* monoclinic HfO$_2$ (P2$_1$/c, monoclinic), B$_\text{i}$ defect, charge -1, atom: B with 1 O at 1.41 Å and 3 Hf at 2.31 to 2.42 Å, part of the defect: HSE06 ΔSCF on r2SCAN geometries (remark: such values missed their lab check, which had only other elements) B 1s XPS chemical shift vs. B on the Hf site (q = -1) -4.30 eV
* 4H-SiC, B$_\text{Si}$-O$_\text{i}$ associate, 4H polytype, charge -1, on the Si site with 4 C at 1.89 to 1.90 Å, atom: B with 1 O at 1.43 Å and 3 C at 1.73 to 1.75 Å, part of the defect: PBEsol ΔSCF on r2SCAN geometries (remark: such values missed their lab check, which had only other elements) B 1s XPS chemical shift vs. B on the Si site (q = -1) 0.25 eV
* α-quartz SiO2 (P3221), B on Si's site next to Zr on Si's site, charge -1, atom: B with 4 O at 1.46 to 1.49 Å, part of the defect: r2SCAN ΔSCF (remark: such values missed their lab check, which had only other elements) B 1s XPS chemical shift vs. B on the Si site (q = -1) -0.37 eV, initial-state term of ΔE$_B$(B 1s) (reference: B on the Si site, defect charge -1) -0.19 eV, final-state relaxation contribution to the B 1s BE shift (reference: B on the Si sublattice at charge -1) -0.18 eV
* bare Si(100), with buckled dimers (p(2×2)), B atom (in BF2; bonded to 2 F, and to Si of the surface) of reacted BF3 (split into BF2 (on Si) and F (on Si)), coverage 0.85 per nm²: r2SCAN ΔSCF on r2SCAN+rVV10 geometries (remark: not checked against measurements; other products may be lower; less sure, as electrons probably drifted into a level that the hole pulls down) ΔBE(B 1s) vs. gas-phase BF$_3$ (reference B bonded to 3 F) -5.52 eV, core-hole screening part of the B 1s CLS relative to B coordinated to 3 F in an isolated BF$_3$ molecule -4.15 eV
* AlN(0001) with NH$_2$ (θ = 3/4) and NH$_3$ (θ = 1/4) coadsorbed on separate top-layer Al atoms, B atom (bonded to 3 Cl, and to N of the surface) of intact adsorbed BCl3, surface coverage 1.00 nm⁻²: PBEsol ΔSCF on r2SCAN+rVV10 geometries (remark: not checked against measurements; the slab has an unscreened polarization field) ΔBE(B 1s) vs. gas-phase BCl$_3$ (reference B bonded to 3 Cl) -3.37 eV
* cubic BN (F$\bar{4}$3m, cubic), V$_\text{N}$-H$_\text{i}$ associate, charge 0, atom: B with 1 H at 1.11 Å and 3 N at 1.54 Å, 1.1 Å from the defect: HSE06 ΔSCF on r2SCAN geometries (remark: such values missed their lab check, which had only other elements) B 1s core-level shift relative to the perfect crystal -2.58 eV
* zinc-blende GaAs (F$\bar{4}$3m, cubic), B$_\text{Ga}$-V$_\text{Ga}$ associate, charge -3, atom: B with 4 As at 2.13 to 2.19 Å, part of the defect: HSE06 ΔSCF on r2SCAN geometries (remark: such values missed their lab check, which had only other elements; one k-point can split like atoms by about 0.3 eV) B 1s XPS chemical shift vs. B on the Ga site (q = 0) -0.93 eV
* OH/H-terminated Ge(100)-(2×1) (one of each per dimer, all OH on the same side of the dimer row), B atom (in BCl2; bonded to 2 Cl, and to O of the surface) of the adsorbed product of the step O-H* + BCl3 → O-BCl2* + HCl, surface coverage 0.78 nm⁻²: HSE06 ΔSCF on r2SCAN+rVV10 geometries (remark: not checked against measurements; the product may have lower forms; less sure, as electrons probably drifted into a level that the hole pulls down) ΔBE(B 1s) vs. gas-phase BCl$_3$ (reference B bonded to 3 Cl) -2.72 eV